Compound, Case, Functional, Remark, ΔrE for separately adsorbed species [eV]
NH2NH(a) → NHNH(a) + H(a) on the Ru(0001) surface with a preadsorbed fluorine density of 9.8 atoms/nm², 1.02 nm² surface supercell, optB88-vdW//rev-vdW-DF2, not checked against measurements, 1.03
reaction CH2CCCCH* + O* → CHCCCCH* + OH* on the Mo(110) surface, -, r2SCAN+rVV10//rev-vdW-DF2, not checked against measurements, 0.53